Simulation summary

amorphous ternary oxide containing gallium and zinc in a mole ratio of 1 to 5, Ga atom (bonded to 4 O at 1.80 to 1.90 Å), defect-free, quenched sample 6 | r2SCAN with semicore states (remark: such values missed their lab check; a learned potential made the glass) | quadrupole coupling C_Q of ⁷¹Ga: 19.8 MHz
inward diffusion of O at the C49-TiSi2(021) surface terminated by Si, axes a < c < b, 1.2 O atoms/nm², from its most stable site up to 2.37 Å deep to that 2.37 to 4.73 Å deep | r2SCAN+rVV10 on rescaled rev-vdW-DF2 geometries (remark: not checked against measurements; the real surface would probably be partly covered by its own adatoms; metastable, as a structure with a displaced host atom lies lower) | overall barrier (without zero-point energy): 1.17 eV
AlSb [F-43m], Au_Al at the Sb core of the 30° Shockley partial dislocation, Burgers vector 1/6⟨112⟩, line along ⟨110⟩, glide plane (111), core structure: glide set, with its core atoms paired along the line, one defect per 17.5 Å of line | HSE06 on r2SCAN geometries (remark: the same calculation in r2SCAN missed its lab check in Si) | binding energy to the dislocation (positive if they attract, charge 0): 1.13 eV
ordered In0.125Al0.875N [Cm], Ce_Al, an ordered alloy, on the 2a site with 4 N neighbours at a mean 1.91 Å | G₀W₀@r2SCAN + r2SCAN relaxation energies (remark: less sure for a partly filled d or f shell; the host's gap may be too narrow; a doubtful quasiparticle; not converged with the cell's size; not checked against measurements) | transition level above valence band (+1/0): 2.50 eV
amorphous In-Ga oxide (In:Ga = 3:1), O atom (bonded to 2 In and 1 Ga; 3.91 Å from the defect) at interstitial H (charge -1; as H on metal; nearest metals In at 1.8 Å, In at 2.1 Å, In at 2.8 Å, In at 2.9 Å and In at 3.5 Å) | DFT-r2SCAN (remark: not checked against measurements; a learned potential made the glass; usually not the lowest form at this charge; without the cell's charged background, about 0.2 eV higher per unit of positive charge; with the core hole its sign may differ) | initial-state O 1s binding-energy shift (relative to its element's mean in the defect-free film): -0.11 eV | initial-state O 1s binding-energy shift (relative to the same atom without the defect): -0.10 eV
amorphous ternary oxide containing gallium and zinc in a mole ratio of 2 to 1, Ga atom (bonded to 4 O; 3.33 Å from the defect) at interstitial H (charge -1; as a hydroxyl; nearest metals Ga at 2.4 Å, Zn at 2.5 Å, Zn at 3.1 Å, Ga at 3.1 Å and Zn at 3.2 Å) | LAK on r2SCAN geometries (remark: such values missed their lab check; a learned potential made the glass; it may ionize in a larger cell; metals trap two of the electrons) | quadrupole coupling C_Q of ⁷¹Ga: 29.1 MHz
amorphous indium gallium zinc oxide with an atomic ratio of In:Ga:Zn = 3:1:1, Zn atom (bonded to 4 O; 3.61 Å from the defect) (the lower in coupling of 2 such) at an O vacancy holding two H (charge +2; as one H on metal and a hydroxyl; the missing O was bonded to 3 In and 1 Zn; nearest metals In at 2.1 Å, In at 2.2 Å, Zn at 2.7 Å, In at 2.7 Å and Zn at 2.9 Å) | HSE06 on r2SCAN geometries (remark: such values missed their lab check; a learned potential made the glass) | quadrupole coupling C_Q of ⁶⁷Zn: -34.0 MHz
(101)-oriented α-cristobalite SiO2 with 4.9 × 10¹⁴ surface F atoms/cm², C atom (bonded to 3 H and C; one of 2 alike) of intact adsorbed AlMe2(OiPr), coverage 0.61 per nm² | HSE06 ΔSCF on r2SCAN+rVV10 geometries (remark: not checked against measurements) | core-level C 1s binding-energy shift (relative to C bonded to 3 H and C in gaseous AlMe2(OiPr)): 0.90 eV
amorphous indium gallium zinc oxide with an atomic ratio of In:Ga:Zn = 3:2:1, O atom (of a hydroxyl; neighbours In at 2.15 Å (which has 6 O), In at 2.19 Å (5 O), Zn at 2.42 Å (5 O); H at 0.985 Å; 0.98 Å from the defect) at interstitial H (charge +1; as a hydroxyl; nearest metals In at 2.4 Å, In at 2.6 Å, Ga at 2.6 Å, Ga at 2.6 Å and Zn at 2.7 Å) | r2SCAN with half a core hole (remark: such values missed their lab check; a learned potential made the glass) | shift of the onset of the O K-edge absorption (relative to the same atom without the defect): 1.56 eV | shift of the centroid of the O K-edge absorption (relative to the same atom without the defect): 1.00 eV
cubic zinc-blende AlN with 8.33% of the cations substituted by Be and 8.33% by Si, stress-free, one quasi-random Al40Be4Si4N48 cell | r2SCAN+rVV10 (remark: not checked against measurements) | lattice constant a: 4.319 Å
Ge(110) with a monolayer of H (one on each outermost Ge atom), etch step (*Ge)(*GeH)Ge(OH)2 + HF(g) → (*Ge)GeF(OH)2 + *GeH2 (HF breaking the Ge-Ge chain bond; once the site has reacted with 1 H2O), 1.36 nm² cell | HSE06-D3(BJ)//r2SCAN+rVV10 with a ωB97M-V cluster correction (remark: not checked against measurements) | adsorption energy before reaction (negative if bound): -0.56 eV | reaction energy (from the separated reactants to the product): 0.22 eV
Rh2Si [Pnma], Co2Si-type structure, axes b < a < c, in tension along [100], other stresses relaxed | DFT-r2SCAN | strain energy (at 1% tensile strain): 0.3 meV/atom | strain energy (at 2.5% tensile strain): 2.1 meV/atom | strain energy (at 5% tensile strain): 7.9 meV/atom | strain energy (at 7.5% tensile strain): 16.5 meV/atom | strain energy (at 10% tensile strain): 27.9 meV/atom | strain energy (at 12.5% tensile strain): 42.3 meV/atom
ordered Hf0.5Zr0.5O2 [Pc], Y_Zr, net spin 1 μB at charge 0 and 0 μB at charge -1 | DD-r2SCAN (remark: the same atoms are lower as another defect; from an extrapolated curve; such values missed their lab check) | relaxation energy (charge 0, from the geometry of charge -1): 1.09 eV | Huang Rhys factor (charge 0, from the geometry of charge -1): 33
CdTe, V_Cd–H_i pair, charge -1, atom: Te with 1 H at 1.67 Å and 3 Cd at 2.91 Å, 1.7 Å from the defect | HSE06 ΔSCF on r2SCAN geometries (remark: such values missed their lab check, which had only other elements) | core-level Te 3d binding-energy shift (relative to the perfect crystal): 0.69 eV
H-covered Si(001)-2×1, strained by −1.5% in its plane, reaction H* + H* → H2(g) (recombinative desorption; both atoms leave one Si atom) with both atoms from the first of two neighbouring top atoms that aren't dimerised (SiH-H and SiH-H), 2.29 nm² cell | RPBE//r2SCAN+rVV10 (remark: not checked against measurements; includes a rearrangement after desorption) | desorption energy of the gaseous product: -0.47 eV
beta-Si3N4 [P63/m], Hf on Si's site next to a vacancy of N, on the N site with 3 Si neighbours at a mean 1.73 Å, net spin 1 μB at charge 0 and 0 μB at charge -1 | HISS (remark: such values missed their lab check) | relaxation energy (charge 0, from the geometry of charge -1): 0.81 eV | Huang Rhys factor (charge 0, from the geometry of charge -1): 16 | effective phonon energy (charge 0, along the 0/-1 configuration coordinate): 43 meV | relaxation energy (charge -1, from the geometry of charge 0): 0.83 eV | Huang Rhys factor (charge -1, from the geometry of charge 0): 16 | effective phonon energy (charge -1, along the 0/-1 configuration coordinate): 44 meV
sinoite (Si2N2O), Ti_Si, net spin 0 μB at charge 0 and 1 μB at charge -1 | HISS (remark: such values missed their lab check) | emission width at 0 K (electron capture at charge 0): 0.62 eV | emission width at 0 K (hole capture at charge -1): 0.62 eV
magnesium adatom on gold (100) | RPBE (remark: the same calculation in r2SCAN+rVV10 missed its lab check on metal adatoms) | adsorption energy from the free atom (negative if bound): -2.034 eV
bare Ni(111), ordered monolayer of the sulfonic acid C6H6O3S (R-SO3H → RSO3* + ½ H2, R = phenyl), 3.21 molecules per nm², 1 per cell | rev-vdW-DF2 (remark: not checked against measurements) | reaction energy per molecule (from the uncoated surface and the gas, negative if favourable): -1.37 eV | reaction energy per area (from the uncoated surface and the gas, negative if favourable): -4.4 eV/nm² | work function of the uncoated surface: 5.36 eV
gas-phase dissociative ionization e⁻ + Pt(OH)(acac) → Pt(acac)⁺ + OH + 2 e⁻, acac: acetylacetonato | ωB97M-V//ωB97X-D3(BJ) (remark: not checked against measurements) | thermochemical threshold energy at 0 K: 10.60 eV
MgZn3Se4 [P-43m], Ir on Zn's site, an ordered alloy | DFT-HSE06 | distance from the Ir atom to its nearest neighbour, Se (charge -1): 2.43 Å | displacement of the Ir atom from the lattice site (charge -1): 0.39 Å
Hf0.5Zr0.5O2 in the tetragonal P42/nmc structure with Sc replacing 6.25% of the cations and H replacing 3.12% of the anions, stress-free, one quasi-random Hf15Zr15Sc2O62H2 cell | DFT-PBEsol (remark: not checked against measurements) | shortest edge of the pseudocubic cell: 5.051 Å | middle edge of the pseudocubic cell: 5.051 Å | longest edge of the pseudocubic cell: 5.159 Å
SnSiSSe monolayer of the SnS structure type whose top side carries Si and Se and whose bottom side carries Sn and S, relaxed from a polar start | DFT (LDA) (remark: not checked against measurements; another form is lower than the polar one) | lattice constant along the armchair axis: 4.086 Å | lattice constant along the zigzag axis: 3.876 Å | thickness between its outer atomic planes: 2.65 Å | polar displacement of the metals along the armchair axis: 0.281 Å | in-plane 2D polarization: 308 pC/m | electrostatic potential step (vacuum above minus below): -0.814 V
amorphous Ga-Zn oxide (Ga:Zn = 1:2), Ga atom (neighbours O at 1.90, 1.91, 1.97 and 2.08 Å; H at 1.59 Å; nearest metal Ga at 2.90 Å; 1.59 Å from the defect) at an O vacancy holding two H (charge +2; as one H on metal and a hydroxyl; the missing O was bonded to 2 Ga and 1 Zn; nearest metals Ga at 1.9 Å, Ga at 1.9 Å, Ga at 2.9 Å, Zn at 3.0 Å and Zn at 3.3 Å) | LAK on r2SCAN geometries (remark: such values missed their lab check; a learned potential made the glass) | quadrupole coupling C_Q of ⁷¹Ga: 16.8 MHz | field-gradient asymmetry η: 0.85